DFT results

## tetragonal Cu1 Ti3(110) surface in P4/mmm, 8.1 Å slab
HSE06 hybrid DFT results
calculated band gap: 0.00 eV

## orthorhombic Ir1 Ru2 W1 in Cmcm
PBEsol+DMFT results
calculated band gap: 0.00 eV

## Zr2Ni2Sn in P42/mnm, (100) surface, 7.0 Å film
SOGGA results
calculated band gap: 0.00 eV

## BaZn2 in Imma, (110) surface, 10.5 Å film
r2SCAN meta-GGA results
calculated band gap: 0.00 eV

## rhombohedral Bi2 Cs5 Cu1 in R-3m
BEEF-vdW results
calculated band gap: 0.33 eV

## trigonal In3 Ni1 Pd1(10-10) surface in P-3m1, 15.4 Å slab
DFT-LDA results
calculated band gap: 0.00 eV

## orthorhombic Be1 Br3 Cs1(010) surface in Cmc21, 14.2 Å slab
N12-SX results
remark: doubtful: the cells may differ in a second way, such as a distortion that only some of them made, so their differences needn't come from the stated change
calculated band gap: 5.70 eV

## rhombohedral Al1 Cl6 Sc1 in R3, two-dimensional structure, 2-layer-thick film
rev-vdW-DF2 results
calculated band gap: 3.75 eV

## tetragonal Pd3 Ti4 V1(110) surface in P4/mmm, 4.1 Å slab
DFT-LDA results
calculated band gap: 0.00 eV

## tetragonal Cu1 Mg4 Pt1 in I422
r2SCAN+D3(BJ)-ATM results
calculated band gap: 0.00 eV

## YCoGe2 in Cmcm
SG4 results
calculated band gap: 0.00 eV

## monoclinic B1 Rb1 S3(001) surface in P21/c, 5.6 Å slab
HSE06 hybrid DFT results
calculated band gap: 3.29 eV

## monoclinic C2 Hf4 N3 Zr1(100) surface in C2/m, 18.6 Å slab
HSE06 hybrid DFT results
calculated band gap: 0.00 eV

## Sc5Si2Te2, (001) film, about 11 Å thick (on the ordered crystal's own axes), with La for the outermost Sc
HSE06 hybrid DFT results
calculated band gap: 0.00 eV

## TiNiGe half-Heusler
HISS results
calculated band gap: 0.83 eV

## tetragonal Au1 Co2 Zr2(100) surface in P4/mbm, 3.4 Å slab
HSE06 hybrid DFT results
calculated band gap: 0.00 eV

## orthorhombic Ba1 Ge2 Ru2 in Fddd
DFT (PBEsol) results
calculated band gap: 0.00 eV

## trigonal Co3 Ir1 Ni2(11-20) surface in P3m1, 6.4 Å slab
HSE06 hybrid DFT results
calculated band gap: 0.00 eV

## InGaAsSb in P3m1
HSE06 hybrid DFT results
calculated band gap: 0.43 eV

## tetragonal Pd5 Pt4 Zn4 in I4/m
HISS results
calculated band gap: 0.00 eV

## Al3AsSb2 in I-4m2, (100) surface, 4.3 Å film
DFT (PBEsol) results
calculated band gap: 1.33 eV

## tetragonal Al2 La1 Pd4 in I4/mmm
M06-SX results
calculated band gap: 0.00 eV

## Al4 Ir1 Rh1, thin film exposing the (010) face, film thickness ~7 Å, plane indexed on the ordered lattice, Ni replacing the outermost Al atoms
r2SCAN meta-GGA results
calculated band gap: 0.00 eV

## tetragonal Cu2 Se1 Te1 in I-42d
DFT (PBEsol) results
calculated band gap: 0.00 eV